Calculations on the (100) surface of W2MoSi6 (C2/m) (7.9 Å film) with PBE yield a mean density of states in a window of roughly ±0.2 eV centred on EF of 0.578 states/eV per atom.

Calculations on FeCo4 (#12) with PBE yield a mean density of states in a window of roughly ±0.2 eV centred on EF of 0.946 states/eV per atom, a spin polarization P close to the Fermi level of -68.33 % and a maximum local spin moment of 2.588 Bohr magnetons.

With LDA, we obtain for Hf2Ti7 (Amm2) a mean density of states in a window of roughly ±0.2 eV centred on EF of 0.939 states/eV per atom.

Calculations on the (110) facet of Fe2CoPd (#123) (7.8 Å film) with PBE yield a mean density of states in a window of roughly ±0.2 eV centred on EF of 0.895 states/eV per atom, a spin polarization P close to the Fermi level of -56.47 % and a maximum local spin moment of 3.008 Bohr magnetons.

Calculations on the (010) facet of MoMn (#65) (8.5 Å film) with PBEsol yield a mean density of states in a window of roughly ±0.2 eV centred on EF of 1.146 states/eV per atom, a spin polarization P close to the Fermi level of 23.87 % and a maximum local spin moment of 2.148 Bohr magnetons.

With revPBE, we obtain for the (100) facet of TiPtSi2 (#31) (8.1 Å film) a mean density of states in a window of roughly ±0.2 eV centred on EF of 0.466 states/eV per atom.

Calculations on Nb with PBEsol yield a mean density of states in a window of roughly ±0.2 eV centred on EF of 1.540 states/eV per atom and a mean Fermi velocity ⟨vF⟩ of 5.545 10⁵ m/s.

Calculations on the (110) facet of L21 Ni2MnSn (4.2 Å film) with PBEsol yield a mean density of states in a window of roughly ±0.2 eV centred on EF of 0.768 states/eV per atom, a spin polarization P close to the Fermi level of -20.07 % and a maximum local spin moment of 3.730 Bohr magnetons.

Calculations on the (101) facet of RhPb2 (#140) (11.0 Å film) with RPBE yield a mean density of states in a window of roughly ±0.2 eV centred on EF of 0.632 states/eV per atom.

Calculations on the (010) surface of VPtNi (Imm2) (9.1 Å film) with RPBE yield a mean density of states in a window of roughly ±0.2 eV centred on EF of 1.299 states/eV per atom.

Calculations on a sheet of 3R-TaS2 (R3m) (3 layers) with PBE+D3(BJ) yield a mean density of states in a window of roughly ±0.2 eV centred on EF of 0.736 states/eV per atom.

Calculations on the (110) facet of CrB4 (#71) (7.2 Å film) with PBE (remark: doubtful) yield a mean density of states in a window of roughly ±0.2 eV centred on EF of 0.383 states/eV per atom.